First-principles data

orthorhombic AgCuPtZn(110) slab (Pmm2, orthorhombic), 4.5 Å thick by PET-MAD-S 1.6 (machine-learned potential) → surface energy γ 1.14 J/m^2
PbS (P63mc), (10-10) surface, 3.6 Å film by r²SCAN (remark: doubtful: it includes the strain energy of another functional's geometry) → surface energy γ 0.38 J/m^2
monoclinic Ge₂NbSi₂W(100) slab (C2/m, monoclinic), 8.1 Å thick by GGA-PBEsol → surface energy γ 1.93 J/m^2
monoclinic Pt₃Se₄Te₂(100) slab (C2/m, monoclinic), 13.4 Å thick by GGA-PBE → surface energy γ 0.61 J/m^2
orthorhombic ordered AlP₀.₄As₀.₄Sb₀.₂(010) slab (Imm2, orthorhombic), 4.0 Å thick by GGA-PBEsol → surface energy γ 0.67 J/m^2
hexagonal PbTi₃(0001) slab (P6₃/mmc, hexagonal), 9.5 Å thick by LDA (remark: doubtful: it includes the strain energy of another functional's geometry) → surface energy γ 1.75 J/m^2
D019 Fe₃Ga(0001) slab (P6₃/mmc, hexagonal), 6.2 Å thick by GGA-PBE (remark: doubtful: it includes the strain energy of another functional's geometry) → surface energy γ 2.14 J/m^2
TiPdZn2 (P4/mmm), (110) surface, 8.5 Å film by GGA-PBEsol → surface energy γ 1.62 J/m^2
B2 AgMg(110) slab (Pm3̄m, cubic), 7.0 Å thick by GGA-PBE (remark: doubtful: it includes the strain energy of another functional's geometry) → surface energy γ 0.84 J/m^2
L11 CuNi(101̄0) slab (R3̄m, rhombohedral), 5.0 Å thick by MEAM (force field) → surface energy γ 1.59 J/m^2
trigonal TaW₂(101̄0) slab (P3̄m1, trigonal), 15.8 Å thick by GGA-PBE → surface energy γ 3.40 J/m^2
monoclinic O₂PbZn(010) slab (P2₁/m, monoclinic), 12.9 Å thick by MACE-MPA-0+D3(BJ) (machine-learned potential) (remark: doubtful: the cells may differ in a second way, such as a distortion that only some of them made, so their differences needn't come from the stated change) → surface energy γ 0.61 J/m^2
hexagonal close-packed aluminum(101̄0) slab, 9.8 Å thick by MACE-MPA-0 (machine-learned potential) → surface energy γ 0.78 J/m^2 [observed: Al (Fm-3m): mean surface energy = 0.98 J/m²]
α-tungsten(110) slab, 11.3 Å thick by optB88-vdW (remark: doubtful: it includes the strain energy of another functional's geometry) → surface energy γ 3.35 J/m^2 [observed: W (Im-3m): mean surface energy = 2.9 J/m²]
trigonal MoN₂Ta(101̄0) slab (P3̄m1, trigonal), 9.9 Å thick by GGA-PBEsol (remark: doubtful: it includes the strain energy of another functional's geometry) → surface energy γ 2.32 J/m^2
orthorhombic Ag₂CuSn(100) slab (Pmn2₁, orthorhombic), 4.6 Å thick by GGA-PBE (remark: doubtful: it includes the strain energy of another functional's geometry) → surface energy γ 0.63 J/m^2